Calculated properties

Formula; Symmetry; System; Functional; Calculated bandgap energy [eV]; experimental value
Zr4HfCN4; Imm2; -; r²SCAN+SOC; 0.00; -
Cd3S2Te; P3m1; (11-20) surface plane, thickness t = 4.3 Å; HISS+SOC; 3.25; -
AlCuNi2; I4/mmm; -; r2SCAN; 0.00; -
Al2GaB3N6; P31m; (10-10) surface, 8.6 Å film; HSE06@PBE; 3.91; -
SiN2; Pa-3; (110) surface plane, thickness t = 7.9 Å; r2SCAN; 0.83; -
RuMoNbC; P-6m2; -; r²SCAN+D3(BJ)-ATM; 0.00; -
Sr2Ag2TeSBr2; Imma; -; SCAN; 1.22; -
tristrontium dibismuthide (Sr3Bi2); P-3m1; -; LDA; 0.25; -
AlRh2Nb; P4/mmm; (110) surface plane, thickness t = 8.1 Å; HSE06; 0.00; -
V6IrAu; Pm-3; -; HSE06; 0.00; -
Y2Ni2Si; C2/m; -; HSE06; 0.00; -
HfGe2; Cmcm; (110) surface, 14.7 Å film; PBEsol; 0.00; bulk HfGe2 (Cmcm): band gap = 0 eV (a metal, no gap)
ZrSe2Br2; P-1; nanosheet, 1-layer; HSEsol; 2.25; -
Sc2LuMg3N3O3; C2/m; -; HISS; 2.55; -
GaCd2AgS4; I-42m; (100) surface plane, thickness t = 11.5 Å; HSE06; 2.18; bulk GaCd2AgS4 (orthorhombic, Pmn21): optical gap = 2.15 eV (300 K)
Cu2Zn3; Fdd2; -; HSEsol; 0.00; -
InPdRhY; F-43m; (110) surface plane, thickness t = 7.0 Å; HISS; 0.00; -
AgPdZr; P63/mmc; (11-20) surface plane, thickness t = 9.4 Å; HSE03; 0.00; -
ZnLa2Ca; Immm; (001) surface plane, thickness t = 12.3 Å; HSE06; 0.00; -
Zn12ZrHfY2; P-6m2; -; PBEsol; 0.00; -
AlRh4; I4/m; -; HISS; 0.00; -
MoCo3Ge4; R3; -; r2SCAN; 0.00; -
AgNiPt4; P4/mmm; -; PBEsol; 0.00; -
W3Se3S2Te; Cm; -; GLLB-SC; 1.33; -